Calculated properties

PBE0-D3(BJ)/SMD//B3LYP-D4 predicts that the aqueous cleavage of the Hf-O bond of Hf(OH)3-OHf(OH)3 (a cluster model of HfO2) by HF2⁻ with NH4⁺ (3 further explicit waters, etchant at 1 mol/L, its parts already together, a path on which the metal first binds the new group) (remark: this method missed its lab check; no saddle was found, so a constrained structure stands in for it; includes the metal's uptake of water; the metal may hold too few waters; forms with a further bridge, which can be much lower, were left out) has a Gibbs free energy of the first transition state (Hf-F bond formation) relative to the separated reactants at 25 °C of -56.9 kJ mol⁻¹.
DD-PBE0 on HSE06 geometries gives the point defect Ni(Ti) in rutile titanium dioxide (charge -2, spin 1, about D2h symmetry, nucleus: Ni with 6 O at 2.04 to 2.05 Å, part of the defect and with the most spin) (remark: transition-metal guests' couplings missed their lab check; the orbital term is left out, and may be large) a ⁶¹Ni anisotropic hyperfine coupling (A∥ − A_iso)/2 of -4.65 MHz.
r2SCAN-D4/SMD//B3LYP-D4 gives the reaction of NH2OH, via its O atom, with the HfO2 cluster model Hf(OH)3-OHf(OH)3 that breaks the Hf–O bond in aqueous solution (1 M etchant, 3 more waters treated explicitly, bond from the metal to the incoming group forms first) (remark: this method missed its lab check; the change with temperature is unreliable; the metal has fewer neighbors than in many solids, so may react far more easily than its film; the metal may hold too few waters; ωB97M-V's barriers on metals are below measured ones; forms with a further bridge, which can be much lower, were left out) a log10 k (Eyring, per bond, k in s⁻¹, 80 °C, 1 M etchant) of 5.6.
ωB97M-V//r2SCAN+rVV10 gives the reaction OH* + EtOH → OEt* + H2O (surface group's replacement) on hydroxylated (0001) surface of wurtzite-type ZnO, bearing 5.6 bridging OH groups per square nanometre (1.08 nm² slab cell) (remark: not checked against measurements; a barrierless path may exist; a higher saddle may lie on the way; a lower path may exist; the polar slab has an unscreened field; the product isn't quite the equation's; the saddle covers only a later part of the step) an activation energy from the start of the reaction path of 0.10 eV, a transition-state energy relative to the separated reactants of -1.10 eV and a ΔE‡_overall, largest rise from any state to a subsequent one, desorption step included of 1.08 eV.
RPBE ΔSCF on r2SCAN+rVV10 geometries predicts that a surface W atom (bonded to H and 10 W, and to Si of the adsorbate; level with the adsorbate-free surface's top heavy atom; one of 2 alike) beside the adsorbed product of the step SiH2* → SiH* + H* (earlier: SiH4 dissociates at its bond to H, then the fragment gives H to the face) on adsorbate-free W(110) (θ = 0.88 nm⁻²) (remark: its lab check passed, but had no case like this; the product may have lower forms) has a binding energy of the W 4f7/2 photoemission line (zero at the Fermi level, calibrated using one measured line) of 31.13 eV and a W 4f7/2 binding energy shift relative to the substrate peak of -0.26 eV.
rev-vdW-DF2 gives gaseous Cr2(C11H19N2)4 (C11H19N2 has SMILES CC(C)(C)c1cc(C(C)(C)C)[n-]n1) (from the crystal with space group P2/c, Z = 4 per primitive cell) (remark: the crystal's bond lengths may be wrong, to judge by measurements) a dipole moment μ of 0.61 D, an average Cr–N bond length of 2.003 Å and an average Cr-Cr separation across bridges of 2.384 Å.
HSE06 gives interstitial C in an amorphous HfO2/amorphous SiO2 stack between TiN(001) electrodes with 1.7 extra O per nm² (in the electrode's outer plane at interface 1 (with the amorphous HfO2), 8.6×10¹³ per cm²) (remark: one site in one model) a Q_Bader(C) of -0.89 e.
r2SCAN gives interstitial O in amorphous In-Zn oxide (In:Zn = 1:1) (charge 0, as a peroxide ion, with O bonded to Zn at 1.99 Å, In at 2.13 Å, Zn at 2.46 Å, and O bonded to Zn at 1.94 Å, In at 2.42 Å) (remark: a learned potential made the glass) a maximum harmonic wavenumber ν̃_max of the defect atoms, host held fixed of 843 cm^-1 and an average Bader charge of those O atoms of -0.71 e.
LAK on r2SCAN geometries gives an O atom (bonded to 4 In; 2.99 Å from the defect) at an O vacancy (charge 0; the missing O was bonded to 4 In; nearest metals In at 1.8 Å, In at 2.0 Å, In at 2.4 Å, In at 2.7 Å and In at 3.9 Å) in amorphous phase of In-Ga-Zn-O with 10:1:1 cation stoichiometry (remark: such values missed their lab check; a learned potential made the glass) a C_Q (e²qQ/h) of ¹⁷O of 1.57 MHz.
DD-PBE0 on HSE06 geometries predicts that Ge(Si)–Ge(Si) in β-silicon nitride (charge -1, spin 1/2, about C1 symmetry, nucleus: Si with 4 N at 1.66 to 1.74 Å, 3.07 Å from the atom with the most spin) (remark: this charge is never the stable one) has a net spin within the atom's Voronoi cell of 0.030 electrons.
optB88-vdW//rev-vdW-DF2 predicts that atomic H adsorbed on Al/Co-terminated CoAl(110) precovered with 3.3 CH2CHCH2 per nm² (0.91 nm² cell) (remark: the same calculation in rev-vdW-DF2 missed its lab check on clean surfaces) has a formation energy w.r.t. H2 gas of -0.75 eV and a weakening of adsorption relative to the clean surface (positive if weaker) of -0.08 eV.
r2SCAN+rVV10 predicts that a gain peak (mostly the antisymmetric deformation of CH3 bonded to C; the higher in wavenumber of 2 such) in the infrared difference spectrum (after less before, reacting groups only, field normal to the surface, 20 cm-1 line width) of the step O-H* + AlEt3 → O-AlEt2* + C2H6 on OH-covered monoclinic HfO2(-111) (2.3 terminal OH nm⁻², 2.3 bridging OH nm⁻²) (lateral cell size 1.3 nm²) (remark: not checked against measurements; the product may have lower forms) has an IR intensity gained per cell (single-line equivalent at equal height) of 2.1 km/mol.